First-principles data

According to r2SCAN meta-GGA, Y2Co2Ga3 (C2/m) has an yttrium 4d density of states at the Fermi energy per eV per yttrium atom of 0.65, a cobalt 3d density of states at the Fermi energy per eV per cobalt atom of 0.78, a gallium 4s density of states at the Fermi energy per eV per gallium atom of 0.033 and a gallium 4p density of states at the Fermi energy per eV per gallium atom of 0.30.
At the r2SCAN meta-GGA level, Sc3Pt2Au (P4/mmm) shows a scandium 3d density of states at the Fermi energy per eV per scandium atom of 0.59, a platinum 5d density of states at the Fermi energy per eV per platinum atom of 0.22 and a gold 5d density of states at the Fermi energy per eV per gold atom of 0.11.